Simulation summary

Task: estimate the GGA-PBE result for trigonal B1 Ir1 Lu1 Ni1 [No. 153].
Answer: volume per atom 14.3 Å³ per atom

Task: estimate the r²SCAN result for triclinic Ca3 Cd1 O12 Te4 [No. 2].
Answer: volume per atom 14.9 Å³ per atom

Q: What does r2SCAN+rVV10 give for trigonal Cl6 Ge1 K2 [No. 164]?
A: The volume per atom is 25.3 Å³ per atom.

Q: What does r²SCAN give for tetragonal As1 H1 Pd1 [No. 131]?
A: The volume per atom is 14.1 Å³ per atom.

Task: estimate the r2SCAN+rVV10 result for TlICl2 [R-3m].
Answer: volume per atom 30.3 Å³ per atom

Task: estimate the r2SCAN+rVV10 result for HoMo6Se8 [R-3].
Answer: volume per atom 20.1 Å³ per atom

Task: estimate the r²SCAN result for ThIrSi [P-6m2].
Answer: volume per atom 20.9 Å³ per atom

Task: estimate the r²SCAN result for triclinic Br6 Cr1 In1 Rb2 [No. 2].
Answer: volume per atom 33.6 Å³ per atom